{"compound": "SrAl2", "space_group": "P4/nmm", "method": "r2SCAN", "magnetic moment [μB/atom]": 0.0}
{"compound": "Ba₄Ir₃Ga", "space_group": "P-3m1", "method": "r2SCAN", "magnetic moment [μB/atom]": 0.0}
{"compound": "BaAgGe", "space_group": "Immm", "method": "PBE", "magnetic moment [μB/atom]": 0.0}
{"compound": "ordered Mg₀.₈Zn₀.₂O", "space_group": "C2/m", "method": "r2SCAN", "magnetic moment [μB/atom]": 0.0}
{"compound": "Ba₂GeS₄", "space_group": "P2₁/m", "method": "r²SCAN+rVV10", "magnetic moment [μB/atom]": 0.0}
{"compound": "Ba2BiSb2", "space_group": "Immm", "method": "PBE", "magnetic moment [μB/atom]": 0.0}
{"compound": "Ag2ZrCl6", "space_group": "R-3", "method": "r²SCAN+rVV10", "magnetic moment [μB/atom]": 0.0}
{"compound": "LiAgI2", "space_group": "I41/amd", "method": "r²SCAN+rVV10", "magnetic moment [μB/atom]": 0.0}
{"compound": "Be₃As₂O₆", "space_group": "I-43m", "method": "r2SCAN", "magnetic moment [μB/atom]": 0.0}
{"compound": "MgSnI₄", "space_group": "P-3m1", "method": "r²SCAN+rVV10", "magnetic moment [μB/atom]": 0.0}
{"compound": "Tl₇Sm₆GaSe₁₄", "space_group": "R-3", "method": "r²SCAN+rVV10", "remark": "4f moments left out", "magnetic moment [μB/atom]": 0.0}
{"compound": "Rb2H2TeO5", "space_group": "P-1", "method": "r2SCAN", "magnetic moment [μB/atom]": 0.0}
{"compound": "EuZnAsF", "space_group": "P4/nmm", "method": "r2SCAN", "magnetic moment [μB/atom]": 0.0}
{"compound": "skippenite (Bi₂TeSe₂)", "space_group": "R-3m", "method": "HSE06+D3", "magnetic moment [μB/atom]": 0.0}
{"compound": "Ti₄MoSiSb₂", "space_group": "I4/mcm", "method": "r2SCAN", "remark": "the magnetic order is undecided", "magnetic moment [μB/atom]": 0.1}
{"compound": "boron monoarsenide (BAs)", "space_group": "R3m", "method": "r2SCAN", "magnetic moment [μB/atom]": 0.0}
{"compound": "Zn₂ThSi₄O₁₂", "space_group": "P4/nbm", "method": "r2SCAN", "magnetic moment [μB/atom]": 0.0}
{"compound": "Hf₆CCl₁₂", "space_group": "R-3", "method": "r²SCAN+rVV10", "magnetic moment [μB/atom]": 0.0}
{"compound": "L12 NbIr₃", "method": "r2SCAN", "magnetic moment [μB/atom]": 0.0}
{"compound": "NiCuP", "space_group": "F-43m", "method": "r2SCAN", "magnetic moment [μB/atom]": 0.0}
{"compound": "CdGeS₃", "space_group": "Cc", "method": "r2SCAN", "magnetic moment [μB/atom]": 0.0}
{"compound": "Rb₂Sr₆Pd", "space_group": "P-3m1", "method": "r²SCAN+rVV10", "magnetic moment [μB/atom]": 0.1}
{"compound": "Tl₂Zn₃S₄", "space_group": "P-4m2", "method": "r2SCAN", "magnetic moment [μB/atom]": 0.0}
{"compound": "Y₂Fe₂Br", "space_group": "P-6m2", "method": "PBE", "magnetic moment [μB/atom]": 0.4}